DFT results

HSE06 on r2SCAN geometries run on low-density amorphous structure of InGaZnO4 at 4.75 grams per cubic centimetre, Zn atom (neighbours O at 1.78, 1.79 and 2.34 Å; nearest metal In at 2.96 Å; 2.69 Å from the defect) at an O vacancy (charge +1; the missing O was bonded to 2 In and 1 Zn; nearest metals In at 2.0 Å, In at 2.5 Å, Zn at 2.7 Å, Ga at 3.3 Å and In at 3.6 Å) (remark: not checked against measurements; a learned potential made the glass; the isotropic part lacks core polarization; this form is never the stable one in HSE06) finished: isotropic ⁶⁷Zn hyperfine coupling constant = -28.7 MHz, ⁶⁷Zn hyperfine tensor eigenvalue closest to zero = -23.2 MHz, intermediate-magnitude principal component of the zinc-67 hyperfine interaction = -27.6 MHz, principal value of A(⁶⁷Zn) with the largest magnitude = -35.4 MHz